* Li₂ZnGeO₄ [Pmn2₁]: PBEsol polycrystalline transverse sound velocity 3.212 km s⁻¹, Debye temperature from elastic wave velocities 484.0 K
* WTa₅Nb [Cm]: PET-MAD-S 1.6 (machine-learned potential) polycrystalline transverse sound velocity 1.579 km s⁻¹, Debye temperature from elastic wave velocities 203.1 K
* SrYAgSSe₂ [Cmcm]: PBEsol polycrystalline transverse sound velocity 2.328 km s⁻¹, Debye temperature from elastic wave velocities 269.2 K
* TaMoRhCo [Fmmm]: HSE06 polycrystalline transverse sound velocity 2.694 km s⁻¹, Debye temperature from elastic wave velocities 373.6 K
* MnPt₂Ni₉ [P3̄m1]: PBEsol polycrystalline transverse sound velocity 2.911 km s⁻¹, Debye temperature from elastic wave velocities 430.0 K
* SrRuAlO₆ [P312]: PBEsol polycrystalline transverse sound velocity 2.986 km s⁻¹, Debye temperature from elastic wave velocities 424.9 K
* Mg₂AgGaSeS₃ [Cm]: SevenNet-l3i5 (machine-learned potential) polycrystalline transverse sound velocity 2.231 km s⁻¹, Debye temperature from elastic wave velocities 260.9 K
* GdPd₂Ga₃ [P6/mmm]: r2SCAN polycrystalline transverse sound velocity 2.523 km s⁻¹, Debye temperature from elastic wave velocities 323.3 K
* Ta₂Nb₂As₇P [P1]: PET-OMat-S (machine-learned potential) polycrystalline transverse sound velocity 3.048 km s⁻¹, Debye temperature from elastic wave velocities 382.6 K
* ZrTi₃Mo₄Ge₄ [Pm]: PET-OMat-S (machine-learned potential) polycrystalline transverse sound velocity 3.456 km s⁻¹, Debye temperature from elastic wave velocities 450.6 K
* Ga₅SbAs₂Se₃ [Pmm2]: PET-OMAD-S (machine-learned potential) polycrystalline transverse sound velocity 2.114 km s⁻¹, Debye temperature from elastic wave velocities 239.7 K
* W₂Ru₆SiGe₃ [I4mm]: PET-OMat-S (machine-learned potential) polycrystalline transverse sound velocity 2.847 km s⁻¹, Debye temperature from elastic wave velocities 393.8 K
* MgCr5Te6Se2 [R3m]: SevenNet-0 (machine-learned potential) polycrystalline transverse sound velocity 1.607 km s⁻¹, Debye temperature from elastic wave velocities 182.3 K
* CrPd2Ag [P4/mmm]: r2SCAN polycrystalline transverse sound velocity 2.360 km s⁻¹, Debye temperature from elastic wave velocities 316.4 K
* Sn2GeTe2Se2 [C2/m]: PET-OMAD-S (machine-learned potential) polycrystalline transverse sound velocity 1.615 km s⁻¹, Debye temperature from elastic wave velocities 179.0 K
* La₄HfZrRu₂As₄O₄ [I4̄2m]: MACE-MPA-0 (machine-learned potential) polycrystalline transverse sound velocity 2.328 km s⁻¹, Debye temperature from elastic wave velocities 290.4 K
* HgTlInPbBr₄ [Cm]: r2SCAN polycrystalline transverse sound velocity 1.061 km s⁻¹, Debye temperature from elastic wave velocities 109.0 K
* Ta₃Mo₂Fe [P4/mmm]: PBEsol polycrystalline transverse sound velocity 2.462 km s⁻¹, Debye temperature from elastic wave velocities 329.7 K
* Fe₁₀CoPd [C2/m]: MACE-MPA-0 (machine-learned potential) polycrystalline transverse sound velocity 3.248 km s⁻¹, Debye temperature from elastic wave velocities 469.5 K
* BaSrIn4P4 [P2/m]: PET-MAD-S 1.6 (machine-learned potential) polycrystalline transverse sound velocity 2.576 km s⁻¹, Debye temperature from elastic wave velocities 282.5 K
* K2Ir2Te3Se [Cm]: MACE-MPA-0 (machine-learned potential) polycrystalline transverse sound velocity 1.822 km s⁻¹, Debye temperature from elastic wave velocities 201.1 K
* Pt₂Co₅Rh₃Ni₆ [C2]: SevenNet-0 (machine-learned potential) polycrystalline transverse sound velocity 2.416 km s⁻¹, Debye temperature from elastic wave velocities 351.2 K
* NaAg2Tl3S6 [C2/m]: r2SCAN polycrystalline transverse sound velocity 1.636 km s⁻¹, Debye temperature from elastic wave velocities 197.3 K
* Ni₁₀Au₂In₃Co [Pmmm]: PET-OMat-S (machine-learned potential) polycrystalline transverse sound velocity 2.359 km s⁻¹, Debye temperature from elastic wave velocities 331.3 K
* Ca2CuFeO3Se [P4/nmm]: r2SCAN polycrystalline transverse sound velocity 3.297 km s⁻¹, Debye temperature from elastic wave velocities 451.7 K
* Sc₆AsP₂Sb₃ [C2/m]: MACE-MPA-0 (machine-learned potential) polycrystalline transverse sound velocity 3.023 km s⁻¹, Debye temperature from elastic wave velocities 355.7 K
* Hf₅ScMn₂Ru₄ [I4/mmm]: MACE-MPA-0 (machine-learned potential) polycrystalline transverse sound velocity 2.747 km s⁻¹, Debye temperature from elastic wave velocities 356.5 K
* Mg2Sc2Pd5Pt7 [I-42m]: MACE-MPA-0 (machine-learned potential) polycrystalline transverse sound velocity 2.165 km s⁻¹, Debye temperature from elastic wave velocities 286.5 K
* BaCa₃Ag₄Se₂Te₂F₄ [I4mm]: SevenNet-l3i5 (machine-learned potential) polycrystalline transverse sound velocity 1.830 km s⁻¹, Debye temperature from elastic wave velocities 219.8 K
* B₅PAs₂Sb₂ [Imm2]: PBEsol polycrystalline transverse sound velocity 4.535 km s⁻¹, Debye temperature from elastic wave velocities 605.8 K
* PbCd₃Se₂S₂ [Cm]: PBEsol polycrystalline transverse sound velocity 1.434 km s⁻¹, Debye temperature from elastic wave velocities 160.1 K, hole effective mass mh* harmonically averaged over directions 0.740 m_0
* ordered Ta₂.₅Nb₁.₅Si₃ [Amm2]: SevenNet-l3i5 (machine-learned potential) polycrystalline transverse sound velocity 2.087 km s⁻¹, Debye temperature from elastic wave velocities 278.5 K